{"compound": "Ca1 Li1 N1", "space_group": "Pnma", "method": "HSE06", "calculated Eg [eV]": 2.40}
{"compound": "In1 S6 Sc3", "space_group": "C2/c", "system": "temperature: 900, bands: hse06, doping: 19", "method": "r2SCAN's bands fitted to HSE06's (with spin-orbit coupling)", "HSE06+SOC band gap of the bands used (negative for band overlap) [eV]": 2.19}
{"compound": "Sc2Fe3Si", "space_group": "P63/mmc", "system": "(10-13) surface", "method": "r2SCAN", "γ_surf [J/m2]": 2.07}
{"compound": "β-iron(III) molybdate", "method": "r2SCAN+U+rVV10", "remark": "without LO-TO splitting", "top zone-centre optical mode [cm^-1]": 1003}
{"compound": "Ce2 Rb2 S5", "space_group": "Cmce", "method": "r2SCAN+rVV10", "atomic volume [Å3/atom]": 26.3}
{"compound": "HfSbTe", "space_group": "Immm", "system": "temperature: 300, mass of: Te, mass: 19.0", "method": "Boltzmann equation in the hybrid HSE06, with Te's mass set to 19", "mean relative phonon linewidth at 300 K (BTE, HSE06, one element's mass changed) [%]": 0.53, "proportion of lattice thermal conductivity due to interband phonon tunnelling at 300 K (Boltzmann transport, HSE06, modified mass for one element) [%]": 0.45, "4ph share of the total scattering rate of heat-carrying phonons at 300 K (HSE06 phonon BTE, mass substitution on one element) [%]": 7.2, "50% heat accumulation mean free path Λ50 at 300 K from the Boltzmann transport equation (HSE06, mass substitution on one element) [nm]": 69.7}
{"compound": "Al3 Ge3 Y1", "space_group": "R-3", "method": "r2SCAN", "shear elastic modulus [GPa]": 44, "modulus of elasticity in tension [GPa]": 108}
{"compound": "As1 Sc1 Te1", "space_group": "Pnma", "method": "r2SCAN", "bulk modulus B0 [GPa]": 73}
{"compound": "Fe4Co5", "space_group": "I4/mmm", "system": "(211) surface", "method": "r2SCAN", "WF [eV]": 4.39}
{"compound": "Al1 Te3 Y1", "space_group": "Ama2", "method": "r2SCAN+rVV10", "atomic volume [Å3/atom]": 36.1}
{"compound": "ordered Ba0.25Ca0.75TiO3", "space_group": "I4mm", "method": "r2SCANh", "calculated fundamental gap including spin–orbit effects [eV]": 3.45, "crystal density [g/cm^3]": 4.39, "energy above the convex hull of competing phases [meV/atom]": 44}
{"compound": "Bi1 F1 Se2 Sr1", "space_group": "P4/nmm", "method": "optB86b-vdW", "crystal density [g/cm^3]": 6.25, "energy above the convex hull of competing phases [meV/atom]": 18}
{"compound": "ordered CdSiAs0.5P1.5", "space_group": "C2", "method": "Boltzmann equation in r2SCAN", "Wigner coherence term as a fraction of the total lattice thermal conductivity at 300 K (r2SCAN, Boltzmann transport) [%]": 0.73, "κph anisotropy ratio (max/min, 300 K, r2SCAN-BTE)": 1.08, "lattice thermal conductivity along the least conductive direction at 300 K (BTE, r2SCAN) [W/(m·K)]": 9.74, "mean relative phonon linewidth at 300 K (r2SCAN) [%]": 0.9, "directionally averaged lattice contribution to the thermal conductivity at 300 K (DFT, r2SCAN) [W/(m·K)]": 10.1}
{"compound": "Cr2 Mo1 O6", "space_group": "P42/mnm", "method": "r2SCAN+U, at 300 K with vibrations", "r2SCAN+U volume at 300 K including vibrational effects [Å3/atom]": 10.41}
{"compound": "orthorhombic perovskite HoGaO3", "method": "r2SCAN+rVV10", "crystal density [g/cm^3]": 8.74, "energy above the convex hull of competing phases [meV/atom]": 12}
{"compound": "Ru4 Sc3 Ta1", "space_group": "I4/mmm", "method": "r2SCAN", "bulk modulus B0 [GPa]": 183}